Calculated properties

HgCd7Te8 (F-43m), Hg vacancy
functional: HSE06 hybrid DFT
remark: further charges may be stable
charge-state transition level (+2/0) referenced to the VBM: 0.22 eV
charge-state transition level (+2/0) under the CBM: 1.06 eV
charge-state transition level (0/-2) referenced to the VBM: 0.41 eV
charge-state transition level (0/-2) under the CBM: 0.87 eV

cubic ordered Mg0.75Zn0.25Te (P-43m, No. 215), antisite tellurium on the zinc sublattice (TeZn)
functional: r2SCAN+rVV10 with HSE06 band edges
zero-phonon line (ZPL) for hole capture at q = -1: 1.83 eV
structural relaxation energy after a defect of charge -1 captures a hole: 0.85 eV
mean phonon energy ħω for hole capture at q = -1: 13 meV
Huang–Rhys factor S (lower bound, hole capture, q = -1): 66.0
classical activation energy for non-radiative capture of a hole by the defect with charge -1: 0.28 eV
vertical emission energy for radiative hole capture by the -1 state: 0.98 eV

orthorhombic Y4Pd3Si (Pmm2, No. 25), (001)-oriented surface, Y-terminated, with Si beneath
functional: r2SCAN meta-GGA
work function φ: 3.0 eV

rhombohedral Bi2Te3 (R-3m), neutral Te vacancy, site 6c at 0 0 0.21, Te-rich
functional: r2SCAN+rVV10
ΔE_f without atomic relaxation: 1.96 eV
net moment change: 0.0 Bohr magnetons

monoclinic Sr5Ge2N6 (C2/c, No. 15), samarium dopant on a strontium site (SmSr), 8f position, fractional coordinates 0.16, 0.41, 0.72, with the compound's decomposition products as reservoirs
functional: r2SCAN with HSE06 band edges
E_form at the VBM (q = +1): -0.97 eV
E_form at the VBM (q = 0): 1.53 eV

beta-Ga2O3 (C2/m), Al on Ga's site next to Fe on Ga's site
functional: HSE06 hybrid DFT
remark: another spin is within 0.1 eV
total spin moment for q = +1: 4 Bohr magnetons

orthorhombic Au2(SeO3)2(SeO4) (Cmc2_1, No. 36)
functional: r2SCAN+rVV10
theoretical E_g^dir (with SOC): 1.58 eV

InAl7N8 (Cm), Mg on Al's site, site 2a at 0.09 0 0.67
functional: r2SCAN with HSE06 band edges
remark: further charges may be stable
charge-state transition level (0/-1) referenced to the VBM: 0.88 eV
charge-state transition level (0/-1) under the CBM: 3.65 eV